crystal	case	method	remark	reverse activation barrier with an intermediate as starting state [eV]	overall energy barrier (largest rise from any state to a later one) [eV]
SiO₂(101) surface (α-cristobalite) bearing 4.9 OH/nm² as single silanols	reaction O-Mg(C5H5)* + O3 → O-Mg(C5H5O3)* (oxidant's insertion; following O-H* + MgCp2 → O-Mg(C5H5)* + CpH; the grafted Mg is bonded to one O and one OH of the surface), 1.63 nm² cell	HSE06-D3(BJ)//r2SCAN+rVV10	not checked against measurements; a barrierless path may exist; a higher saddle may lie on the way; a spin crossing wasn't calculated; its electronic state is in doubt; one determinant describes ozone poorly; other bonds change too; the saddle covers only part of the step; the saddle may be that of another motion	1.54	0.47